Calculated properties

Q: What does r2SCAN give for hexagonal LaRh intermetallic [No. 194]?
A: The absorption cross section per unit volume of a small sphere in water from 400 to 700 nm is 10 μm²/μm³ and the absorption cross section per unit volume of a small sphere in water from 700 to 1350 nm is 5.2 μm²/μm³.

Task: estimate the r2SCAN result for Sr3In4Ge2 [C2/m].
Answer: absorption cross section per unit volume of a small sphere in water from 400 to 700 nm 11 μm²/μm³ and absorption cross section per unit volume of a small sphere in water from 700 to 1350 nm 2.5 μm²/μm³

Task: estimate the r2SCAN result for cubic WCo₃ intermetallic [No. 221].
Answer: absorption cross section per unit volume of a small sphere in water from 400 to 700 nm 6.6 μm²/μm³ and absorption cross section per unit volume of a small sphere in water from 700 to 1350 nm 1.8 μm²/μm³

Q: What does r2SCAN give for tetragonal strontium iridium aluminum silicide SrIrAlSi₂ [No. 119]?
A: The absorption cross section per unit volume of a small sphere in water from 400 to 700 nm is 15 μm²/μm³ and the absorption cross section per unit volume of a small sphere in water from 700 to 1350 nm is 5.9 μm²/μm³.